DFT results

Crystal & Space group & Method & Surface energy σ [J/m2] \\
\hline
(110)-oriented tetragonal LiAgGa$_{2}$Se$_{4}$ surface & I$\bar{4}$, #82 & r2SCAN & 0.4 \\